{"formula": "cubic Laves phase YRh2", "case": "neutral H at an interstitial site (H_i), 24-atom cell", "xc": "DFT (PBEsol)", "density of states within about 0.4 eV of the Fermi energy [states/eV per atom]": 0.679}
{"formula": "hexagonal close-packed Zn", "case": "Cd substitutional (Cd_Zn), 1 in 36", "xc": "DFT (PBEsol)", "density of states within about 0.4 eV of the Fermi energy [states/eV per atom]": 0.213}